First-principles data

1. ZnInGaO$_4$ (IGZO) [R3m], Fe$_{Ga}$ center: HSE06 hybrid DFT distance from the Fe atom to its nearest neighbour, O (charge +1) 1.84 Å, displacement of the Fe atom from the lattice site (charge +1) 0.00 Å, distance from the Fe atom to its nearest neighbour, O (charge 0) 1.93 Å, displacement of the Fe atom from the lattice site (charge 0) 0.00 Å
2. methyl-functionalized amorphous SiO$_2$ (model of SiOCH) with 2.8 Si-CH$_3$/nm² and 1.4 OH/nm², (1,3-cyclohexadiene)(p-cymene)ruthenium adsorbed on a full inhibitor layer of bis(dimethylamino)dimethylsilane (bound by SiMe2(NMe2)2 + H* → SiC4H12N* + C2H7N; 0.7 per nm²), 1.45 nm² cell, gas at 10 Pa: transition-state theory on r2SCAN+rVV10 (remark: not checked against measurements; one patch of a glass that a learned potential made; the slab may have a lower form; with estimated vibrations) log10 of the equilibrium fractional coverage by the intact molecule, ignoring reactions (250 °C) -7.9